{"compound": "Cr₃Te₄", "system": "ultrathin sheet", "method": "DFT (LDA)", "formation energy [eV per atom]": 0.08}